First-principles data

Q: What does DD-PBE0 give for an H-occupied O vacancy in amorphous Ga-Zn oxide with Ga:Zn = 2:1 (remark: a learned potential made the glass; not checked against measurements)?
A: The standard deviation over sites of the reaction energy per H of filling the vacancy from H2 gas (charge 0 when empty and +1 when filled, Fermi level at the conduction band minimum) is 0.38 eV and the standard deviation over sites of the reaction energy per H of filling the vacancy from H2 gas (charge +2 when empty and +1 when filled, Fermi level at the conduction band minimum) is 0.50 eV.

Q: What does rev-vdW-DF2 give for Me2S2 adsorbed on bare Cu(111) (coverage 1.14 per nm², intact) (remark: the same calculation in r2SCAN+rVV10 missed its lab check; at best metastable, as a reacted form is lower in r2SCAN+rVV10)?
A: The adsorption energy (negative if bound) is -1.04 eV.

Q: What does DFT (PBEsol) give for an extra H atom at an interstitial site in a stack of amorphous HfO₂ between TiN(001) electrodes (3.2 Å inside the electrode from interface 1, 8.6×10¹³ per cm²) (remark: one site in one model; only its sign was checked against measurements)?
A: The shift of the electron barrier (positive if the effective work function rises) is 0.00 eV.

Q: What does r2SCAN meta-GGA give for silicon(IV) oxide in P3₁21, no. 152 (α-quartz structure, in compression along [0001], other stresses relaxed)?
A: The true compressive stress (at 12% compressive strain) is 13.0 GPa.

Q: What does PBE0-D3(BJ)//ωB97X-D3(BJ) give for gaseous Sc(SiH3)Cl2 (name: dichloro(silyl)scandium) (remark: not checked against measurements)?
A: The vertical ionization energy is 9.12 eV, the adiabatic ionization energy (the cation is rearranged) is 7.92 eV, the vertical electron affinity is 1.64 eV, the adiabatic electron affinity is 1.93 eV and the anion vertical detachment energy is 2.18 eV.

Q: What does ωB97M-V//ωB97X-D3(BJ) give for the gas-phase dissociative electron attachment e⁻ + HfCpBr3 → HfCpBr2 + Br⁻ (remark: not checked against measurements)?
A: The thermochemical threshold energy at 0 K is 1.04 eV.

Task: estimate the optB88-vdW//rev-vdW-DF2 result for the reaction SiH2F* → SiH2* + F* on Si-terminated Mo3Si(110) (remark: not checked against measurements).
Answer: reaction energy (each species adsorbed separately) 0.06 eV

Task: estimate the ωB97M-V//ωB97X-D3(BJ) result for gaseous MnCpF (name: (cyclopentadienyl)fluoromanganese) (remark: a ground state's spin is unsure; the ion may have a lower form).
Answer: change in the anion's energy on relaxing from the neutral's geometry 0.19 eV